Calculated properties

| Formula | Case | Functional | Remark | Average interatomic distance in the bonds that stretch [Å] |
|---|---|---|---|---|
| OH-terminated α-cristobalite SiO2(101) with 4.9 single Si-OH groups per nm² | band of the Hf-O stretch of OH bonded to Hf (mixed with the motion of the slab's own bonds; one mode per cell) at the reacting site after the step O-HfBr3* + H2O → O-HfBr2(OH)* + HBr (earlier: HfBr4 binds at O-H and loses Br as HBr), cell area 1.6 nm² | rev-vdW-DF2 | the product may have lower forms | 1.917 |